{"formula": "Mn2Fe5Al", "sg": "I4/mmm", "case": "(100) surface, 9.7 Å film", "xc": "HSE06", "remark": "doubtful: the run may have ended in a false, metastable or unconverged electronic or spin state", "net moment [μB per atom]": 2.5}
{"formula": "CrCu8 intermetallic", "sg": "No. 139", "case": "(110) facet, 10.8 Å film", "xc": "HISS", "net moment [μB per atom]": 0.5}
{"formula": "gadolinium oxytelluride (Gd2O2Te)", "sg": "No. 139", "case": "(101) facet, 11.2 Å film", "xc": "r2SCAN", "net moment [μB per atom]": 2.8}
{"formula": "Mn3Cr3Fe5Si5", "sg": "R3m", "xc": "PBEsol", "remark": "doubtful", "net moment [μB per atom]": 0.2}
{"formula": "NdZnAsO", "sg": "P4/nmm", "case": "(100) surface, 8.0 Å film", "xc": "PBEsol", "net moment [μB per atom]": 0.8}
{"formula": "Nb4Mn5Al intermetallic", "sg": "No. 123", "xc": "r2SCAN", "net moment [μB per atom]": 0.2}
{"formula": "Fe2Al intermetallic", "sg": "No. 139", "case": "(110) facet, 10.1 Å film", "xc": "HSE06", "net moment [μB per atom]": 1.8}
{"formula": "TlMnSbI6(11-20)", "sg": "No. 149", "case": "3.8 Å film", "xc": "PBEsol", "net moment [μB per atom]": 0.6}
{"formula": "iron germanide (Fe4Ge)", "case": "(110) film, about 9 Å thick", "xc": "PBEsol", "net moment [μB per atom]": 1.8}
{"formula": "Rh2NiSn", "sg": "Fm-3m", "xc": "optPBE-vdW", "net moment [μB per atom]": 0.2, "experimental value": "saturation moment per atom = 0.15 μB (L2_1 Heusler, 4.2 K, in 66 kOe field)"}
{"formula": "manganese zinc carbide (Mn2ZnC)", "sg": "No. 160", "case": "(11-20) facet, 7.0 Å film", "xc": "PBEsol", "net moment [μB per atom]": 0.9}
{"formula": "titanium vanadium germanide (TiVGe)", "sg": "No. 129", "case": "(001) facet, 14.0 Å film", "xc": "PBEsol", "net moment [μB per atom]": 0.2}
{"formula": "FeCr2Se4", "sg": "C2/m", "case": "(110) surface, 17.0 Å film", "xc": "HSE06", "remark": "doubtful: the run may have ended in a false, metastable or unconverged electronic or spin state", "net moment [μB per atom]": 1.1}
{"formula": "MoFe3Co intermetallic", "sg": "No. 1", "xc": "r2SCAN+rVV10", "remark": "doubtful", "net moment [μB per atom]": 1.8}
{"formula": "V2OH2F2", "sg": "No. 15", "xc": "vdW-DF2", "net moment [μB per atom]": 0.6}
{"formula": "CoPtPdNi5 intermetallic", "sg": "No. 123", "xc": "r2SCAN", "net moment [μB per atom]": 0.8}
{"formula": "manganese aluminum cobalt carbide (Mn2AlCoC4)", "sg": "No. 5", "xc": "PBEsol", "net moment [μB per atom]": 0.1}
{"formula": "Rh4Co5 intermetallic", "sg": "No. 139", "case": "(100) facet, 7.7 Å film", "xc": "WC", "net moment [μB per atom]": 1.2}
{"formula": "perovskite LaNiO3", "sg": "No. 167", "xc": "TASK", "net moment [μB per atom]": 0.2}
{"formula": "PrCo2B2", "sg": "I4/mmm", "case": "(101) surface, 13.2 Å film", "xc": "PBEsol", "net moment [μB per atom]": 0.4}
{"formula": "barium tungsten iron phosphide (BaWFeP2)", "sg": "No. 119", "case": "(100) facet, 5.8 Å film", "xc": "PBEsol", "net moment [μB per atom]": 0.3}
{"formula": "AgNiO2", "sg": "C2/c", "xc": "LDA", "net moment [μB per atom]": 0.2}
{"formula": "manganese tantalum oxide (Mn2Ta2O7)", "sg": "No. 12", "xc": "HSE12s", "remark": "not the ground state", "net moment [μB per atom]": 0.9}
{"formula": "MnRuIr4 intermetallic", "sg": "No. 10", "xc": "r2SCAN", "net moment [μB per atom]": 0.4}